Computed values

formula, functional, result
"TiN–HfO₂–SiO₂ heterostructure with 2.5 nm of HfO₂, 0.5 nm of SiO₂, an oxygen plane hosting 2 N and a contact plane hosting 2 Sc", drift-diffusion with the PBEsol/HSE06 barrier, gate-source threshold voltage -0.337 V; channel carrier density ns 17.9 10¹²/cm²
"TiC on 2.1 nm HfO2 and 0.5 nm SiO2, oxygen plane with 3 vacant, contact plane with 4 vacant, second plane with 3 N", r2SCAN, "gate-source threshold voltage 0.248 V; log10(JG) -3.82 A/cm²; Φm,eff 4.45 eV"
"TaC–HfO₂–SiO₂ heterostructure with 1.8 nm of HfO₂, 0.5 nm of SiO₂, an oxygen plane hosting 3 N and a contact plane hosting 2 Hf", LDA, "gate-source threshold voltage -0.0637 V; log10(JG) -1.20 A/cm²; Φm,eff 4.13 eV; work of separation 7.81 J/m²"